First-principles data

With r2SCAN+rVV10, at 0 K, by one route, we obtain for Cd2Cu2Hg2In2S9Sn (P1) a spontaneous polarisation of 43.0 μC/cm2.

With r2SCAN+rVV10, at 0 K, by one route, we obtain for BrI2Li2Rb (Pmn21) a spontaneous polarisation of 16.9 μC/cm2.

With r2SCAN, at 0 K, by one route, we obtain for BaFeNbO6Pb (Pmn21) a spontaneous polarisation of 44.9 μC/cm2.

With r2SCAN, at 0 K, by one route, we obtain for Bi3K3O18Ti4V2 (P2) a spontaneous polarisation of 125.8 μC/cm2.

With r2SCAN+U, at 0 K, by one route, we obtain for MoNa2O6Ti (R3) a spontaneous polarisation of 63.8 μC/cm2.

Calculations on Bi8Cr3Fe5O24 (P1) with r2SCAN+U, at 0 K, by one route yield a spontaneous polarisation of 94.6 μC/cm2.

Calculations on BiKO6Ti2 (Pma2) with r2SCAN, at 0 K, by one route yield a spontaneous polarisation of 107.2 μC/cm2.

Calculations on BiCs5Mo4O16 (C2/c) with r2SCAN, at 0 K, by one route yield a spontaneous polarisation of 0 μC/cm2.

With r2SCAN, at 0 K, by one route, we obtain for KBiTiVO6 (Pma2) a spontaneous polarisation of 128.9 μC/cm2.

With r2SCAN+D4, at 0 K, by one route, we obtain for Bi2Ge4Se7 (Cm) a spontaneous polarisation of 47.4 μC/cm2.

Calculations on Y2Mo2O7 (I41/a) with r2SCAN+U, at 0 K, by one route yield a spontaneous polarisation of 0 μC/cm2.

With r2SCAN+U, at 0 K, by one route, we obtain for FeLiO6Ti2 (R3) a spontaneous polarisation of 99.4 μC/cm2.

With r2SCAN+U, at 0 K, by one route, we obtain for tetrahedral FeLiO2 a spontaneous polarisation of 87.5 μC/cm2.

With r2SCAN, at 0 K, by one route, we obtain for Pb3HgTi4O12 (I4mm) a spontaneous polarisation of 107.4 μC/cm2.

Calculations on Cu3In6Li3S14Sn2 (P1) with r2SCAN+rVV10, at 0 K, by one route yield a spontaneous polarisation of 40.3 μC/cm2.

With r2SCAN, at 0 K, by one route, we obtain for BiF8Rb2Sb (P21) a spontaneous polarisation of 46.5 μC/cm2.

With r2SCAN, at 0 K, by one route, we obtain for ilmenite-type ZnTiO3 (R-3) a spontaneous polarisation of 0 μC/cm2.

Calculations on F6Li3Mn (P1) with r2SCAN+U, at 0 K, by one route yield a spontaneous polarisation of 33.0 μC/cm2.

With r2SCAN, at 0 K, by one route, we obtain for B2O6SbSc (R-3) a spontaneous polarisation of 0 μC/cm2.

With r2SCAN+U, at 0 K, by one route, we obtain for WMo7O24 (Cm) a spontaneous polarisation of 4.3 μC/cm2.

Calculations on Bi12Mo3O36Te2W (P1) with PBEsol, at 0 K, by one route yield a spontaneous polarisation of 53.0 μC/cm2.

Calculations on WMoO6 (P1) with r2SCAN+U, at 0 K, by one route yield a spontaneous polarisation of 31.9 μC/cm2.

Calculations on CdO2Zn (Pmn21) with r2SCAN, at 0 K, by one route yield a spontaneous polarisation of 63.8 μC/cm2.

With r2SCAN+U, at 0 K, by one route, we obtain for FeInLa2O6 (C2/m) a spontaneous polarisation of 0 μC/cm2.